* CdHg6SeTe4S2 in Cm: r2SCAN+D3(BJ)-ATM+SOC (remark: doubtful: it includes the strain energy of another functional's geometry) energy of mixing from CdHg6SeTe6 and CdHg6SeS6 in the Imm2 structure 10.15 meV/atom